First-principles data

At the r2SCAN level, orthorhombic Al$_{8}$RhCoRu$_{6}$ (space group Cmmm) shows a volume per atom of 13.0 A^3/atom.
According to HSE06, CoPdAu2In (space group P3m1) has a N(E) within ~0.4 eV of E$_{F}$ of 0.367 states/eV per atom and a max. atomic spin moment m$_{s}$ of 2.155 Bohr magnetons.
At the WC level, a (100) film of ordered Mg$_{0.25}$Zn$_{0.75}$O (roughly 11 Å in thickness, outermost Zn sites occupied by Sn) shows a calculated minimum direct band gap of 1.881 eV.
According to mBEEF, the (1 0 0) surface plane of tetragonal Rb$_{2}$PBr$_{5}$ (space group I4mm) (11.6 Å thick film) has an ionization energy of 6.11 eV.